HSE06 hybrid DFT gives the Ti<sub>Ga</sub>–C<sub>O</sub> pair in β-Ga<sub>2</sub>O<sub>3</sub> (space group C2/m, No. 12) (ground-state configuration in each charge state) (remark: not checked against measurements) a relaxation volume (charge -1, Fermi level at the valence band top) of 9.5 Å³, a relaxation volume (charge -1, Fermi level at the conduction band bottom) of 2.1 Å³, a slope of the formation energy with tensile biaxial strain in the (001) plane (charge -1, Fermi level at the valence band top) of -148 meV/% and a slope of the formation energy with tensile strain under uniaxial stress along [100] (charge -1, Fermi level at the valence band top) of -42 meV/%.
ωB97M-V/SMD//B3LYP-D4 gives Si-O bond breaking by F⁻(aq) in SiO<sub>2</sub> modeled as a Si(OH)F<sub>2</sub>-OSiH<sub>3</sub> cluster (with 6 extra explicit water molecules and 1 M etchant, via an associative route) (remark: this method missed its lab check; the change with temperature is unreliable) a Gibbs energy barrier at 80 °C (largest rise from the reactants or any minimum reached first) of 53.5 kJ/mol and a log10 of the Eyring rate per bond in s⁻¹ (80 °C, 1 mol/L of etchant) of 5.0.
GGA-PBEsol gives Ga-substituted wurtzite ZnO (cation-site fraction 8.33%) with compensating cation vacancies (cation-site fraction 4.17%) (zero external stress, random alloy modelled by one Zn<sub>42</sub>Ga<sub>4</sub>O<sub>48</sub> SQS) (remark: the same calculation in HSE06 missed its lab check) a computed band gap (counting any defect levels) of 0.55 eV.
r2SCAN+rVV10 predicts that a surface O atom (bonded to H and Si, and to Zn of the adsorbate; donating an H bond to O; level with the adsorbate-free surface's top heavy atom; one of 2 alike) beside intact adsorbed ZnCl2 on α-cristobalite SiO2(101) with 4.9 single silanols per nm² (coverage 0.61 per nm²) has a bond length O-H of 0.97 Å, a bond length O-Si of 1.66 Å, a bond length O-Zn (to the adsorbate) of 2.12 Å and a hydrogen-bond length from H to its acceptor (donated to O) of 2.24 Å.
PBE0-D3(BJ) gives gaseous Rh(MeCp)(chd) (chd: 1,3-cyclohexadiene) a dipole moment of 0.49 D, a HOMO energy of -5.53 eV, a computed HOMO-LUMO gap of 5.29 eV, a zero-point energy of 622.9 kJ/mol, a standard entropy at 298 K of 451 J/(mol K) and a harmonic wavenumber of the strongest infrared band of 3024 cm-1.
ωB97M-V/SMD//B3LYP-D4 gives Zr–O bond cleavage in Zr(OH)<sub>3</sub>-OZr(OH)<sub>3</sub> (a cluster model of ZrO<sub>2</sub>) by H<sub>2</sub>SO<sub>4</sub> in aqueous solution (1 M pre-complexed etchant, +3 explicit H2O, new metal-ligand bond forms first) (remark: this method missed its lab check; includes the metal's uptake of water; the metal may hold too few waters; forms with a further bridge, which can be much lower, were left out) an electronic energy of the reactant complex relative to the separated reactants of -201.3 kJ/mol, an electronic energy of the first transition state relative to the separated reactants (Zr-O forms) of -186.8 kJ/mol, an electronic energy of the first intermediate relative to the separated reactants (with the bond whole and a new group other than water on the metal) of -244.6 kJ/mol, an electronic energy of the second transition state relative to the separated reactants (H transfer) of -198.1 kJ/mol, an electronic energy of the second intermediate relative to the separated reactants (with the bond whole and a new group other than water on the metal) of -211.9 kJ/mol and an electronic energy of the third transition state relative to the separated reactants (Zr-O breaks) of -188.3 kJ/mol.
r2SCAN-D4//ωB97X-D3(BJ) predicts that the gas-phase ion-pair formation e⁻ + BCl2(StBu) → BCl2⁻ + StBu⁺ (rearranged) + e⁻ (remark: not checked against measurements) has a thermochemical threshold energy at 0 K of 9.34 eV.
PBEsol + transition-state theory with r2SCAN vibrations predicts that Ta vacancy in Al3Ta (space group I4/mmm) (D022 structure) (remark: the same calculation in r2SCAN missed its lab check on diffusion in compounds; a lower path may exist) has a log10 of the defect's own diffusion coefficient in cm²/s at 300 °C (in the basal plane) of -36.5.